Computed values

r²SCAN run on (101) Sr2Ga2O5 surface (Pbca) finished: surface energy = 1.17 J m⁻²
r²SCAN+rVV10 run on (112) CaPb4Se5 surface (P4/nmm) finished: surface energy = 0.42 J m⁻²
r²SCAN run on (101) Y2NF3 surface (P-4m2) (remark: may be polar) finished: surface energy = 0.97 J m⁻²
r²SCAN run on (210) CaLaNiN2 surface (Pnma) finished: surface energy = 0.73 J m⁻²
r²SCAN+rVV10 run on gallium antimonide (GaSb) (Pbam), (601)-oriented surface finished: surface energy = 0.58 J m⁻²
r²SCAN run on (104) Ir4Ga3Al surface (P4/mmm) finished: surface energy = 1.40 J m⁻²
r²SCAN run on (110) marcasite-type osmium ditelluride surface finished: surface energy = 1.21 J m⁻²
GGA-PBEsol run on (110) Rh5Si3 surface (Pbam) finished: surface energy = 2.23 J m⁻²
r²SCAN run on (310) Ru4AlSi3 surface (Im-3m) finished: surface energy = 2.46 J m⁻²
r²SCAN+rVV10 run on (02-21) InSnGeAs surface (R3m) finished: surface energy = 0.90 J m⁻²
r²SCAN run on (110) Zn4Ga5Al3O16 surface (Pmma) finished: surface energy = 1.48 J m⁻²
r²SCAN+rVV10 run on In5SbTe4 (I4/mmm), (112) surface finished: surface energy = 0.43 J m⁻²
r²SCAN run on Y7ZrW4N16 (R-3m), (10-14) surface finished: surface energy = 1.35 J m⁻²
r²SCAN run on (01-14) Ti3Ta3C4N2 surface (P-3m1) finished: surface energy = 1.61 J m⁻²
r²SCAN run on (101) CsRbIr2Ta2O12 surface (Imm2) (remark: may be polar) finished: surface energy = 0.90 J m⁻²
r²SCAN run on (101) KTaN2 surface (I-42d) (remark: may be polar) finished: surface energy = 1.56 J m⁻²